Simulation summary

We ran r2SCAN+rVV10 on 2,2,6,6-tetramethyl-3,5-heptanedione (enol) adsorbed on Ru(0001), with a quarter layer of O in hcp hollows (2×2) (coverage 0.57 per nm², intact) and found that its shortest bond from adsorbate O to surface Ru is 2.48 Å, its shortest bond from adsorbate H to surface Ru is 2.04 Å, its largest change in C-H bond length on adsorption is 0.031 Å, its largest change in C-O bond length on adsorption is 0.019 Å and its largest change in C-C bond length on adsorption is -0.015 Å.